DFT results

HSE06 run on monoclinic ZrO2 in P21/c, interstitial Zr, net spin 0 μB at charge 0 and 1 μB at charge -1, in a metastable form at charge 0 (remark: from an extrapolated curve; such values missed their lab check) finished: relaxation energy (charge -1, from the geometry of charge 0) = 1.12 eV
r2SCAN+rVV10 run on SiHMe3 adsorbed on α-cristobalite SiO2(101) with 4.9 F per nm², coverage 0.61 per nm², intact (remark: not checked against measurements) finished: adsorption energy (negative if bound) = -0.39 eV
optB88-vdW//rev-vdW-DF2 run on Ti(CH3)Cl3 adsorbed on Si-terminated C54-TiSi2(111) precovered with 8.8 Si per nm², 1.36 nm² cell (remark: the same calculation in rev-vdW-DF2 missed its lab check on clean surfaces) finished: adsorption energy (negative if bound) = -0.61 eV
r2SCAN run on initially bare TiN(100), with N replaced by O at 11.2 per nm², recoil ejection of TiO from the surface, whole-group outward normal kick of TiO (shared ligands counted), surface bonds 4 Ti-O + 3 O-Ti, Ti depth 0.88 Å below the highest atom, 0.71 nm² cell at 0 K (remark: not checked against measurements) finished: frozen-atom removal energy (to take neutral TiO far away with every atom frozen) = 8.93 eV
r2SCAN ΔSCF on r2SCAN+rVV10 geometries run on clean Cu(110), surface Cu atom (bonded to 11 Cu, and to Mo of the adsorbate; 1.1 Å below the adsorbate-free surface's top heavy atom) beside the adsorbed product of the step MoO2Cl2 → MoO2Cl* + Cl*, surface coverage 0.93 nm⁻² (remark: its lab check passed, but had no case like this; not fully relaxed in its magnetic state; the product may have lower forms) finished: core-level Cu 2p3/2 binding energy (from the Fermi level, calibrated to one measured line) = 932.75 eV, core-level Cu 2p3/2 binding-energy shift (relative to the substrate's own line) = -0.05 eV, initial-state part of the Cu 2p3/2 shift (relative to the substrate's own line) = 0.04 eV, final-state (screening) part of the Cu 2p3/2 shift (relative to the substrate's own line) = -0.09 eV
optB88-vdW//rev-vdW-DF2 run on the reaction Ni(iPr-amd)2* → Ni(CH3CH(CH2)NC(CH3)NCH(CH3)CH3)(iPr-amd)* + H* on Al/Ni-terminated NiAl(110) precovered with 21.9 Ni per nm², 1.64 nm² cell, iPr-amd: N,N'-diisopropylacetamidinate (remark: the same calculation in rev-vdW-DF2 missed its lab check on clean surfaces' barriers; the barrier may be far too high, as the path may not begin at the reactant's lowest pose; the surface itself rearranges; the program warned about an electronic state) finished: activation barrier from the adsorbed reactant = 1.26 eV, energy of the transition state relative to the gas-phase reactant = -3.54 eV
r2SCAN+rVV10//rev-vdW-DF2 run on CH3OH(ads) → CH2OH(ads) + H(ads) on acetylacetonate-covered Rh(211) (1.7 ligands/nm²), 1.78 nm² cell, acac: acetylacetonate (remark: the same calculation in rev-vdW-DF2 missed its lab check on clean surfaces' barriers; the barrier may be too high, as the path starts above the reactants' lowest state; the slab's lower magnetic state isn't used) finished: activation barrier from the adsorbed reactant = 0.76 eV, reverse activation barrier from the separately adsorbed products = 0.95 eV
LAK on r2SCAN geometries run on amorphous InGaZnO4 (cooled at 3 K/ps), Zn atom (bonded to 4 O; 3.44 Å from the defect) at an O vacancy with one H 2.2 Å away (charge -1; as H on metal; the missing O was bonded to 2 Ga and 1 Zn; the metals nearest to the vacant site are Ga at 1.6 Å, Ga at 1.6 Å, Zn at 2.1 Å, Ga at 3.2 Å and Zn at 3.4 Å) (remark: such values missed their lab check; a learned potential made the glass; metals trap two of the electrons, and in HSE06 such forms are almost never as stable as charge +1) finished: quadrupole coupling C_Q of ⁶⁷Zn = -18.7 MHz